| Crystal | Symmetry | Case | Theory | Remark | Isotropic hyperfine parameter a for ²⁷Al [MHz] | b(²⁷Al) = (A∥ − A_iso)/2 [MHz] |
|---|---|---|---|---|---|---|
| alpha-Al2O3 | R-3c | Hg on Al's site, charge +1, spin 1, about C3 symmetry, nucleus: Al with 6 O at 1.84 to 1.98 Å, 3.27 Å from the atom with the most spin, mean of 3 alike | r2SCAN on HSE06 geometries | the isotropic part lacks core polarization | -3.41 | 0.32 |
| aluminum nitride | - | C incorporated on the N sublattice neighboring Zr incorporated on the Al sublattice, charge -1, spin 1/2, about Cs symmetry, nucleus: Al with 4 N at 1.87 to 1.93 Å, 2.91 Å from the atom with the most spin, mean of 2 alike | r2SCAN on HSE06 geometries | the isotropic part lacks core polarization | -3.73 | 2.60 |